1. Mg1 O1 (Fm$\bar{3}$m), Li–Ti defect pair (Li$_\text{Mg}$–Ti$_\text{Mg}$), charge 0, spin 1/2, about Cs symmetry, nucleus: Ti with 6 O at 1.97 to 2.13 Å, part of the defect and with the most spin: PBEsol on HSE06 geometries (remark: transition-metal guests' couplings missed their lab check; the orbital term is left out, and may be large) axial ⁴⁷Ti hyperfine coupling b (A∥ = a + 2b) 16.1 MHz
2. 4H-SiC, Ti–C defect pair (Ti$_\text{Si}$–C$_\text{i}$), 4H polytype, charge -1, spin 1/2, on the quasi-cubic site of Si, about Cs symmetry, nucleus: Ti with 5 C at 1.91 to 2.09 Å, part of the defect, 1.91 Å from the atom with the most spin: DD-PBE0 on HSE06 geometries (remark: transition-metal guests' couplings missed their lab check; the orbital term is left out, and may be large) axial ⁴⁷Ti hyperfine coupling b (A∥ = a + 2b) 2.39 MHz